Simulation summary

Task: estimate the r2SCAN+rVV10 result for a surface Ge atom (bonded to 3 Ge, and to C of the adsorbate; 0.4 Å below the adsorbate-free surface's top heavy atom; one of 2 alike) beside the adsorbed product of the step AlMe2* → AlMe* + Me* (earlier: AlMe3 monomer dissociates at its bond to Me) on bare Ge(100), with buckled dimers (p(2×2)) (coverage 0.78 per nm²) (remark: the product may have lower forms).
Answer: shortest Ge–Ge bond 2.44 Å, largest bonded Ge–Ge distance 2.51 Å and bond length between surface Ge and adsorbate C 1.97 Å